- amorphous InGaZnO4, O atom (bonded to 1 In, 1 Ga and 1 Zn; 3.64 Å from the defect) at interstitial H (charge +1; as a hydroxyl; nearest metals Zn at 2.3 Å, Ga at 2.5 Å, Zn at 2.6 Å, Ga at 2.7 Å and Zn at 3.4 Å): DFT (r2SCAN) (remark: not checked against measurements; a learned potential made the glass; without the cell's charged background, about 0.2 eV higher per unit of positive charge; with the core hole its sign may differ) initial-state O 1s core-level binding energy shift relative to the O average in the defect-free film 0.39 eV, initial-state oxygen 1s core-electron binding energy minus that of the same atom without the defect 0.18 eV
- amorphous In-Ga-Zn oxide (In:Ga:Zn = 3:1:2), O atom (bonded to 4 In; 3.91 Å from the defect) at interstitial H (charge -1; as a hydroxyl; nearest metals In at 2.3 Å, In at 2.4 Å, In at 2.4 Å, In at 2.8 Å and In at 2.9 Å): DFT (r2SCAN) (remark: not checked against measurements; a learned potential made the glass; it may ionize in a larger cell; metals trap two of the electrons, and in HSE06 such forms are almost never as stable as charge +1; without the cell's charged background, about 0.2 eV higher per unit of positive charge; with the core hole its sign may differ) initial-state O 1s core-level binding energy shift relative to the O average in the defect-free film -0.02 eV, initial-state oxygen 1s core-electron binding energy minus that of the same atom without the defect -0.05 eV
- a-InGaZnO (In:Ga:Zn = 1:3:2), O atom (bonded to 1 In and 2 Ga; 2.82 Å from the defect) at interstitial H (charge -1; as H on metal; nearest metals Zn at 1.8 Å, In at 1.9 Å, Ga at 2.7 Å, In at 3.2 Å and Ga at 3.2 Å): DFT (r2SCAN) (remark: not checked against measurements; a learned potential made the glass; usually not the lowest form at this charge; without the cell's charged background, about 0.2 eV higher per unit of positive charge; with the core hole its sign may differ) initial-state O 1s core-level binding energy shift relative to the O average in the defect-free film -0.01 eV, initial-state oxygen 1s core-electron binding energy minus that of the same atom without the defect -0.25 eV
- a-InGaZnO (In:Ga:Zn = 4:1:1), O atom (neighbours Zn at 1.91 Å (which has 4 O), In at 2.10 Å (6 O), In at 2.24 Å (5 O), In at 2.36 Å (6 O); 3.84 Å from the defect) at an O vacancy holding one H (charge -1; as H on metal; the missing O was bonded to 2 In and 2 Ga; nearest metals Ga at 1.8 Å, Ga at 2.2 Å, In at 2.3 Å, In at 2.3 Å and Ga at 3.4 Å): DFT (r2SCAN) (remark: not checked against measurements; a learned potential made the glass; the structure isn't a minimum in HSE06; it may ionize in a larger cell; metals trap two of the electrons, and in HSE06 such forms are almost never as stable as charge +1; without the cell's charged background, about 0.2 eV higher per unit of positive charge; with the core hole its sign may differ) initial-state O 1s core-level binding energy shift relative to the O average in the defect-free film 0.05 eV, initial-state oxygen 1s core-electron binding energy minus that of the same atom without the defect -0.62 eV
- amorphous oxide of In and Zn in the atomic ratio 2:1, O atom (bonded to 3 In and 1 Zn; 3.56 Å from the defect) at interstitial H (charge -1; as a hydroxyl; nearest metals In at 2.6 Å, Zn at 2.7 Å, In at 2.7 Å, In at 2.7 Å and Zn at 2.8 Å): DFT (r2SCAN) (remark: not checked against measurements; a learned potential made the glass; it may ionize in a larger cell; metals trap two of the electrons, and in HSE06 such forms are almost never as stable as charge +1; without the cell's charged background, about 0.2 eV higher per unit of positive charge; with the core hole its sign may differ) initial-state O 1s core-level binding energy shift relative to the O average in the defect-free film -0.27 eV, initial-state oxygen 1s core-electron binding energy minus that of the same atom without the defect -0.05 eV